Computed values

* lithium barium yttrium telluride LiBaYTe3 (space group Cmcm, #63): r²SCAN+rVV10 shifted to the HSE06 gap index of refraction along a at a wavelength of 589 nm 3.10, refractive index along the b axis at 589 nm 2.88, RI at 589 nm (along c) 2.91
* MnFeOTe (space group P2_1/m, #11): r2SCAN Fe–O nearest-neighbor distance 1.91 angstrom, Mn–O nearest-neighbor distance 2.01 angstrom, Fe–Te nearest-neighbor distance 2.62 angstrom